Calculated properties

Calculations on the monoclinic WSb<sub>2</sub>S(1 1 0) surface [No. 12] (15.6 Å thick layer) with hybrid DFT (HSE06) yield a calculated band gap of 0.0 eV. With DFT (r2SCAN), we obtain for the tetragonal TiCuSb(0 0 1) surface [No. 139] (13.4 Å thick layer) a calculated band gap of 0.0 eV. Calculations on an atomically thin sheet of rhombohedral Pt<sub>3</sub>PdSe<sub>8</sub> [No. 166] (layer number N = 1) with r2SCAN+D3(BJ)-ATM yield a calculated band gap of 1.0 eV. Calculations on the tetragonal AuO(1 1 0) surface [No. 88] (7.2 Å thick layer) with DFT (r2SCAN) (remark: doubtful: the gap is so narrow that the bands may be crossed or inverted) yield a calculated band gap of 0.0 eV. Calculations on Ag2InGaS4 [C2/m] with hybrid DFT (HSE06) yield a calculated band gap of 1.9 eV. With DFT-PBEsol, we obtain for Hf2S [P63/mmc] a calculated band gap of 0.0 eV. With vdW-DF-cx, we obtain for monoclinic TiMnS<sub>4</sub> [No. 12] a calculated band gap of 0.0 eV. Calculations on orthorhombic Pb<sub>4</sub>SnS<sub>3</sub>Se<sub>2</sub> [No. 44] with hybrid DFT (HSE06) yield a calculated band gap of 0.5 eV. With HSE06+D3(BJ), we obtain for an atomically thin sheet of orthorhombic NbTe<sub>5</sub> [No. 63] (layer number N = 1) a calculated band gap of 0.0 eV. Calculations on the tetragonal Sr<sub>3</sub>Co<sub>2</sub>O<sub>4</sub>Cl<sub>2</sub>(1 0 1) surface [No. 139] (3.8 Å thick layer) with r2SCAN+rVV10 yield a calculated band gap of 0.0 eV. With hybrid DFT (HSE06), we obtain for the tetragonal EuHBr(1 0 0) surface [No. 129] (8.1 Å thick layer) a calculated band gap of 2.4 eV. Calculations on tetragonal Co<sub>10</sub>MoWSi<sub>8</sub> [No. 139] with DFT (r2SCAN) yield a calculated band gap of 0.0 eV. With HISS+SOC, we obtain for rhombohedral MgBiO<sub>3</sub> [No. 148] a calculated band gap of 2.3 eV. Calculations on the trigonal RbScHgBr<sub>6</sub>(11-20) surface [No. 149] (10.6 Å thick layer) with r2SCAN+D3(BJ) yield a calculated band gap of 2.4 eV. With mTASK, we obtain for an atomically thin sheet of monoclinic In<sub>2</sub>Te<sub>5</sub> [No. 12] (4L) a calculated band gap of 1.4 eV. With hybrid DFT (HSE06), we obtain for the (10-10) surface of Hf2TlC [P63/mmc] (14.3 Å film) a calculated band gap of 0.0 eV.